Calculated properties

r2SCAN+U run on MgCoCr4O8 (magnesium cobalt chromium oxide) in F-43m, No. 216 finished: nearest neighbours (Mg–O) = 1.97 Å, nearest neighbours (Co–O) = 1.98 Å, nearest neighbours (Cr–O) = 2.00 Å
r²SCAN run on Mg-Ag-Au compound MgAg5Au5 in P-1, No. 2 finished: nearest neighbours (Ag–Au) = 2.78 Å, nearest neighbours (Au–Au) = 2.78 Å, nearest neighbours (Mg–Au) = 2.79 Å, nearest neighbours (Ag–Ag) = 2.81 Å
r²SCAN run on Ti-Fe-Ga compound TiFeGa5 in P4/mmm, No. 123 finished: nearest neighbours (Fe–Ga) = 2.42 Å, nearest neighbours (Ga–Ga) = 2.70 Å, nearest neighbours (Ti–Ga) = 2.80 Å
r²SCAN run on Pd5Cu2Te in I4/mmm finished: nearest neighbours (Pd–Cu) = 2.73 Å, nearest neighbours (Pd–Pd) = 2.73 Å, nearest neighbours (Pd–Te) = 2.73 Å
r²SCAN run on La-In-Al compound La3In3Al2 in Cmcm, No. 63 finished: nearest neighbours (In–Al) = 2.81 Å, nearest neighbours (La–In) = 3.36 Å
r²SCAN run on Bi3AsO7 in P-1, No. 2 finished: nearest neighbours (As–O) = 1.80 Å, nearest neighbours (Bi–O) = 2.10 Å
r2SCAN+U run on ZnVP2O7 in P-1, No. 2 finished: nearest neighbours (P–O) = 1.49 Å, nearest neighbours (Zn–O) = 2.00 Å, nearest neighbours (V–O) = 2.03 Å
r²SCAN run on Ti6Nb5Pd in Immm finished: nearest neighbours (Ti–Pd) = 2.75 Å, nearest neighbours (Ti–Nb) = 2.76 Å
r2SCAN+rVV10 run on Sr2InGaSe5 (strontium indium gallium selenide) in Cmc2_1, No. 36 finished: nearest neighbours (Ga–Se) = 2.36 Å, nearest neighbours (In–Se) = 2.61 Å, nearest neighbours (Sr–Se) = 3.09 Å
r²SCAN run on Li4RhF7 in F-43m finished: nearest neighbours (Li–F) = 1.77 Å, nearest neighbours (Rh–F) = 2.00 Å
r²SCAN run on Ca-Rh-In compound CaRhIn2 in Cmcm, No. 63 finished: nearest neighbours (Rh–In) = 2.76 Å, nearest neighbours (Ca–Rh) = 2.90 Å
r²SCAN run on Ca2SnIrO6 (calcium tin iridium oxide) in P2_1/c, No. 14 finished: nearest neighbours (Ir–O) = 2.00 Å, nearest neighbours (Sn–O) = 2.05 Å, nearest neighbours (Ca–O) = 2.31 Å